Computed values

According to r2SCAN meta-GGA, Ba₄SrTa₄O₁₅ in P-3m1 (remark: doubtful: the cell and its end members may not have kept one structure) has an enthalpy of mixing ΔH_mix from the P-3m1 end members Ba₅Ta₄O₁₅ and Sr₅Ta₄O₁₅ of -0.819 meV atom⁻¹.